First-principles data

Compound  Symmetry  System  Functional  Workfunction [eV]
HoMn6Ge6  P6/mmm  (10-11) surface plane  DFT-r2SCAN  4.50